{"compound": "reaction TaCl5(g) + SiHCl3(g) → Ta(SiCl3)Cl4(g) + HCl(g)", "method": "PW6B95-D3(BJ)//ωB97X-D3(BJ)", "remark": "not checked against measurements", "enthalpy change of the reaction at 298 K [kJ/mol]": 111.3}
{"compound": "Cl occupying the oxygen site in a-InGaZnO4 cooled from the melt at 3 K/ps", "system": "fourfold-coordinated O site, originally 1.85 Å from Ga, 1.96 Å from Zn, 2.16 and 2.38 Å from two In, Fermi level at the bottom of the conduction band, ½Cl2 and ½O2 as references", "method": "HSE06", "remark": "a learned potential made the glass; not checked against measurements; one site in one model", "E_f (q = +1) [eV]": 3.04, "E_f (q = -1) [eV]": 4.53}
{"compound": "the reaction SiCl2* → SiCl* + Cl* on Si-terminated NiSi2(111)", "method": "rev-vdW-DF2", "breaking Si-Cl bond distance at the TS [Å]": 2.41, "modulus of the imaginary harmonic frequency of the transition structure on a rigid slab [1/cm]": 92, "net atomic Bader charges summed over the adsorbate in the transition state [e]": -0.38, "zero-point vibrational energy correction to the forward reaction barrier [eV]": -0.02}
{"compound": "gaseous WOBr2", "system": "name: dibromooxotungsten", "method": "CCSD(T)//ωB97X-D3(BJ)", "remark": "not checked against measurements; a ground state's spin is unsure", "vertical ionization energy [eV]": 8.62, "adiabatic IE [eV]": 8.48, "EA_vert [eV]": 2.00, "EA_ad [eV]": 2.09}
{"compound": "amorphous SiO2 with 4.1 OH per nm²", "system": "band of the antisymmetric C-H stretch of CH3 bonded to N (the lower in wavenumber of 2 such; one mode per cell) at the reacting site after the step O-H* + SiMe3(NMe2) → O-SiMe2(NMe2)* + CH4, 1.5 nm² cell", "method": "r2SCAN+rVV10", "remark": "one small patch, and a learned potential made the glass; the product may have lower forms", "bond length averaged over the stretching bonds [Å]": 1.096}
{"compound": "reaction Ru(acac)2(CO)2(g) + 6 HCOOH(g) → Ru(s) + 18 CO(g) + 13 H2(g)", "system": "acac: acetylacetonate", "method": "ωB97M-V with measured sublimation enthalpies", "remark": "this method missed its lab check", "heat of reaction at 298 K (ΔH) [eV]": 14.81}
{"compound": "thermal ALD of Mo on Mo(110) from Mo((CH3)3CN)2(N(CH3)2)2, then O3", "system": "doses: 10 Pa for 2 s then 100 Pa for 10 s, with 5 s purges", "method": "a mean-field microkinetic model on optB88-vdW//rev-vdW-DF2 (worse than guessing on published processes)", "remark": "this model missed its lab check; the model has no sink for the precursor's carbon, so any that stays limits growth; saturation is unsure, as dense layers rebuild the surface; no growth of Mo, with solid MoO2 favoured; that may be false, as this functional puts deposition too far uphill", "net Mo growth per cycle at 100 °C [atoms/nm²]": 0.00, "net Mo growth per cycle at 200 °C [atoms/nm²]": 0.00, "net Mo growth per cycle at 300 °C [atoms/nm²]": 0.00, "net Mo growth per cycle at 400 °C [atoms/nm²]": 0.12}
{"compound": "pre-reaction complex of the gas-phase ligand exchange SiH3N(CH3)2 + AlCl3 → SiH2ClN(CH3)2 + AlHCl2", "system": "singlet spin state", "method": "PBE0-D3(BJ)//ωB97X-D3(BJ)", "remark": "not checked against measurements", "enthalpy relative to the separated reactants at 298 K [kJ/mol]": -155.6}